{"formula": "Pd3RhCa2Ge4", "sg": "P-4m2, #115", "xc": "mBEEF", "near-Fermi-level density of states (DOS, window half-width ≈ 0.4 eV) [states/eV per atom]": 0.430}
{"formula": "purple plague (Al2Au)", "sg": "Fm-3m, #225", "case": "Zr dopant on an Al site, substitution level 1/32", "xc": "rev-vdW-DF2", "remark": "doubtful: it includes the strain energy of another functional's geometry", "energy of substitution [eV]": 0.46}